{"compound": "CuO", "system": "sheet", "method": "DFT (PBEsol)", "a [Å]": 3.813, "average distance from each atom to its closest neighbor [Å]": 1.924, "distance between the outermost atomic planes [Å]": 0.514}
{"compound": "Nb2Mo2Se5Te3", "space_group": "Pm", "system": "-0.8% uniaxial strain along [001]", "method": "r²SCAN+rVV10", "near-Fermi-level density of states (DOS, window half-width ≈ 0.4 eV) [states/eV per atom]": 0.376, "strain energy [meV per atom]": 0.302, "longitudinal stress in uniaxial tension (+) or compression (−) [GPa]": -0.354}
{"compound": "delta-molybdenum mononitride", "space_group": "P6₃mc, no. 186", "system": "ε_biax = +1.2% in the (0001) plane", "method": "DFT (PBE)", "near-Fermi-level density of states (DOS, window half-width ≈ 0.4 eV) [states/eV per atom]": 0.398, "strain energy [meV per atom]": 5.005, "⟨σ∥⟩ (tension positive) [GPa]": 6.716}
{"compound": "TiVCl₆", "space_group": "P3̄1m, no. 162", "system": "-0.8% strain applied along the [0001] axis", "method": "vdW-DF-cx", "near-Fermi-level density of states (DOS, window half-width ≈ 0.2 eV) [states/eV per atom]": 0.680, "DOS spin polarization near EF [%]": 75.15, "largest local magnetic moment (spin contribution) [μB]": 1.797}
{"compound": "Co3PdSi8", "space_group": "C2/m", "method": "PET-OMat-S (machine-learned potential)", "formation enthalpy [eV/atom]": -0.40}
{"compound": "Pt₆TiSi₂", "space_group": "P6̄, no. 174", "method": "DFT (PBEsol)", "formation enthalpy [eV/atom]": -0.66}
{"compound": "In₂Ga₃AlN₆", "space_group": "Cm, no. 8", "method": "HSE06@PBE", "theoretical electronic band gap [eV]": 2.06}
{"compound": "HfPtPd₂Ge₂", "space_group": "P2/m, no. 10", "system": "+2.4% shear, axes [100] and [010]", "method": "DFT (PBE)", "near-Fermi-level density of states (DOS, window half-width ≈ 0.4 eV) [states/eV per atom]": 0.557, "strain energy [meV per atom]": 1.113, "shearing stress (τ) [GPa]": 0.897}